Within PBEsol, Au2Ag3Pd5Sn2 [Cm] (remark: doubtful) is found to have an energy of mixing from AuAg4Sn and AuPd4Sn in the Amm2 structure of -13.40 meV/atom.